With rev-vdW-DF2//r2SCAN+rVV10, we obtain for tetrakis(dimethylamido)hafnium adsorbed on a full inhibitor layer of acetic acid (bound by AcOH + NH2* → C2H3O2* + NH3; 4.3 per nm²) on a-Si₃N₄ with 4.3 NH₂/nm² and 4.3 NH/nm² (1.16 nm² cell) (remark: not checked against measurements; one patch of a glass that a learned potential made; the slab has a lower form) an E_ads of the molecule (negative = bound) of -0.70 eV. With r2SCAN+rVV10, we obtain for the reaction Ru(tmm)(CO)3 → Ru(tmm)(CO)2* + CO* (Ru(tmm)(CO)3 = tricarbonyl(trimethylenemethane)ruthenium) at a full inhibitor layer of butylamine (bound by BuNH2 → C4H10N* + ½ H2; 6.1 per nm²), less one molecule per cell, on clean Cu(111) (1.48 nm² cell) (remark: not checked against measurements; an unconfirmed saddle) an apparent activation energy relative to the separated reactants of 1.98 eV, an activation barrier from the adsorbed state of 2.51 eV and an inhibitor-induced shift in transition-state energy (inhibited minus uninhibited surface, each at its best site) of 2.74 eV. With ωB97M-V//ωB97X-D3(BJ), we obtain for the H⁻ + ZrH₃ dissociation channel of isolated ZrH₄⁻ (remark: not checked against measurements) a ΔE of dissociation at 0 K of 3.29 eV. With LAK ΔSCF on r2SCAN geometries, we obtain for a-InGaZnO (In:Ga:Zn = 4:1:1) (defect-free) (remark: such values missed their lab check; a learned potential made the glass) a change in the mean binding-energy difference O 1s less In 3d (relative to crystalline In2O3, highest of 4 quenched samples) of 0.14 eV, a 1σ spread of the change in the mean binding energy difference (O 1s − In 3d) across 4 quenched samples of 0.09 eV, a change in the mean binding-energy difference O 1s less Zn 2p (relative to crystalline ZnO, mean over 4 quenched samples) of -0.53 eV, a change in the mean binding-energy difference O 1s less Zn 2p (relative to crystalline ZnO, lowest of 4 quenched samples) of -0.70 eV, a change in the mean binding-energy difference O 1s less Zn 2p (relative to crystalline ZnO, highest of 4 quenched samples) of -0.42 eV and a 1σ spread of the change in the mean binding energy difference (O 1s − Zn 2p) across 4 quenched samples of 0.12 eV.